Compound  Symmetry  System  Theory  Remark  Result  observed
HgZnSeTe  Pmn21  (100) surface, 8.5 Å film  r2SCAN  -  electron affinity 4.0 eV  -
Ba1 Bi1 Y1  I4/mmm  -  PBEsol  -  volume 36 Å³ per atom  -
S2 Si1 Sn1 Y4  I-4m2  -  r2SCAN  -  transverse speed of sound in a polycrystal 3.185 km/s; elastic Debye temperature 360.8 K  -
Bi1 In1 S1  C2/m  2D slab, 3-layer-thick film  r2SCAN+D3(BJ)  -  electron affinity 3.9 eV  -
zincblende MnTe  -  -  r2SCAN  -  net magnetic moment 2.5 μB per atom  -
C4 Nb1 Si2 Ti1  P3m1  -  SOGGA  -  density of states within about 0.4 eV of the Fermi level 0.270 states/eV per atom  -
hexagonal InGaO3  P63/mmc  -  GW (G0W0@r2SCAN)  -  computed widest gap near the Fermi level 3.288 eV; computed gap between filled and empty levels 3.288 eV  InGaO3 (β-Ga2O3 type, C2/m): band gap = 3.3 eV (approximate)
Br2 I4 Sn3  P-3m1  -  rVV10  -  elastic constant C13 12.90 GPa; elastic constant C33 23.63 GPa; elastic constant C44 7.04 GPa; Poisson's ratio (Hill average) 0.321  -
Ag1 Cu2 Ga1 S4  Pmn21  (010) surface plane, 12.7-Å-thick slab  LDA  -  work function 5.8 eV  -
ThSi2-type YSi2  -  (110) surface plane, 11.1-Å-thick slab  r2SCAN+SOC  -  work function 3.9 eV  YSi2 (phase not stated): work function = 3.48 eV (thermionic emission)
Ga2 I6 Sn1  R3  -  rVV10  without LO-TO splitting  highest zone-center phonon frequency 269 cm⁻¹  -
Ta5VSn2  P-4m2  -  LDA  -  density of states within about 0.4 eV of the Fermi level 1.107 states/eV per atom  -